Crystal  Symmetry  Functional  Result
Ce4AsTe3  I4/mmm  r2SCAN+rVV10  magnetization M 0.01 μB/atom
Ba4Ta3VO12  Im-3m  HSE06  calculated spin-resolved band gap (one channel) 1.92 eV
Rb2CdSiO4  C2221  r²SCAN  4p-projected electron count per Rb site in the occupied bands 6.0; occupied Rb 4p band centre relative to the VBM -9.66 eV; 4d-projected electron count per Cd site in the occupied bands 9.9; occupied Cd 4d band centre relative to the VBM -6.70 eV; 3p-projected electron count per Si site in the occupied bands 0.9; occupied Si 3p band centre relative to the VBM -3.40 eV
La2NiZn5  Cmcm  r²SCAN  ΔHf -0.32 eV atom⁻¹
HfPd7As2  I4/mmm  r²SCAN  partial DOS of Hf 5d states at EF per eV and Hf atom 0.27; partial DOS of Pd 4d states at EF per eV and Pd atom 0.32; partial DOS of As 4s states at EF per eV and As atom 0.056; partial DOS of As 4p states at EF per eV and As atom 0.67
Sr5InSi2  I4/mcm  r²SCAN  magnetization M 0.00 μB/atom
YCrF6  C2/m  r2SCAN+U+rVV10  ΘCW -0.82 K
KMg2Cl5  Cmcm  r²SCAN  calculated smallest direct band-gap energy Eg,dir 5.52 eV
Y2Rh5B4  Fmmm  r²SCAN  electric field gradient (EFG) Vzz at yttrium nuclei 7.38 ×10²¹ V/m²; EFG asymmetry parameter η at the Y site 0.90; electric field gradient (EFG) Vzz at boron nuclei 0.74 ×10²¹ V/m²; EFG asymmetry parameter η at the B site 0.78; modulus of the boron nuclear quadrupole coupling e²Qq/h 0.730 MHz; highest B NQR frequency 0.400 MHz
Cs2NaMnF6  I4/mmm  r2SCAN+SOC  magneto-crystalline anisotropy energy density K_MCA 0.69 MJ/m³; magnetic anisotropy energy (MAE) 0.72 meV per magnetic atom; anisotropy field 6.2 T; dimensionless magnetic hardness (κ) 3.33; theoretical (BH)_max 16 kJ/m³; spin magnetisation 0.28 T
BaMgGaSn2  I-4m2  r²SCAN  ΔHf -0.46 eV atom⁻¹
C8H14CuO12  P21  r2SCAN+rVV10  E(VB) − E(VB−1) in the spin channel of the valence-band maximum 0.00 eV; absolute VBM↑–VBM↓ separation 0.30 eV